Simulation summary

In4AgAu7Bi2Sb2 [Cm]
functional: GGA-PBEsol
remark: doubtful: the cell and its end members may not have kept one structure
alloy formation enthalpy from the Amm2 parent compounds In$_2$Au$_4$BiSb and In$_2$Ag$_4$BiSb: 0.785 meV atom⁻¹

In$_4$Ag$_7$AuBi$_2$Sb$_2$ [Cm]
functional: optB88-vdW
remark: doubtful: it includes the strain energy of another functional's geometry
alloy formation enthalpy from the Amm2 parent compounds In$_2$Au$_4$BiSb and In$_2$Ag$_4$BiSb: 0.299 meV atom⁻¹